[transition-state theory on HSE06-D3(BJ)//r2SCAN+rVV10 with a ωB97M-V cluster correction] α-cristobalite SiO2(101) surface with 4.9 NH2 groups per nm², etch step (*O)3Si(NH2) + HF(g) → (*O)2SiF(NH2) + *OH (HF breaking the Si-O back bond, with a neighbouring group of the surface as the proton's relay), supercell cross-section 1.63 nm² (remark: r2SCAN+rVV10 missed its lab check on barriers; the surface is metastable, as it has a lower form): log10 of the forward rate per vacant site (s⁻¹) from the gas at a reactant partial pressure of 1 Torr and 250 °C = -5.5, log10 of the forward rate per vacant site (s⁻¹) from the gas at a reactant partial pressure of 1 Torr and 600 °C = -2.4, base-10 logarithm of the first-order rate constant in s⁻¹ for reaction of the adsorbed reactant at 25 °C = -12.1, base-10 logarithm of the first-order rate constant in s⁻¹ for reaction of the adsorbed reactant at 250 °C = -1.5, base-10 logarithm of the first-order rate constant in s⁻¹ for reaction of the adsorbed reactant at 600 °C = 4.1
[transition-state theory on RPBE//r2SCAN+rVV10] I-terminated Ge(100)-(2×1) (one I per dimer atom), etch step (*Ge)2(*GeI)GeI + H2O(g) → (*Ge)2(*GeI)Ge(OH) + HI(g) (H2O replacing I), supercell cross-section 1.28 nm² (remark: r2SCAN+rVV10 missed its lab check on barriers): log10 of the forward rate per vacant site (s⁻¹) from the gas at a reactant partial pressure of 1 Torr and 25 °C = -20.0, log10 of the forward rate per vacant site (s⁻¹) from the gas at a reactant partial pressure of 1 Torr and 250 °C = -10.8, log10 of the forward rate per vacant site (s⁻¹) from the gas at a reactant partial pressure of 1 Torr and 600 °C = -5.8